Calculated properties

1. HfMnP [Pnma]: LDA with spin-orbit coupling in second variation LDA orbital magnetic moment of the most magnetic atom 0.064 μ_B